Crystal; System; Functional; Remark; Difference of the Se 3d binding energy from that of gaseous H2Se (the solid's counted from the valence band maximum of Al0.25Ga0.75N, and the gas's from the vacuum level) [eV]
Si3N4 on the polar faces of Al0.25Ga0.75N; "added Se atom (bonded to 2 Si at 2.29 to 2.30 Å and 1 Al at 2.38 Å; 1.4 Å into the amorphous Si3N4 from the interface at the metal face (0001) of Al0.25Ga0.75N) at an N dangling bond (backed by two Si and one Al) with Se in place of the N (charge +2; 1.4 Å into the amorphous Si3N4 from the interface at the metal face (0001) of Al0.25Ga0.75N) in a stack"; r2SCAN ΔSCF on HSE06 geometries; "atoms' shifts narrowly missed their lab check; one small model of the interface; includes a wider rearrangement of the stack; its carriers may lie in a trap of the stack's own; a bond of the stack has broken"; -8.73